Calculated properties

Task: estimate the r2SCAN result for In$_2$GaP$_2$As [Immm].
Answer: distance from In to its farthest first-shell neighbor 2.811 Å